An In atom (with a share of the trapped electrons; neighbours O at 2.16, 2.16, 2.32 and 2.52 Å; nearest metal Ga at 2.70 Å; 1.8 Å from the defect) at an O vacancy (charge 0; the missing O was bonded to 2 In and 1 Ga; nearest metals Ga at 1.6 Å, In at 1.8 Å, In at 2.4 Å, Ga at 3.4 Å and In at 3.6 Å) in low-density a-InGaZnO$_4$ (ρ = 4.75 g/cm³) was studied in DFT (r2SCAN) (remark: a learned potential made the glass), where its increase in s-electron count within the atomic sphere relative to the same atom without the defect equals 0.14.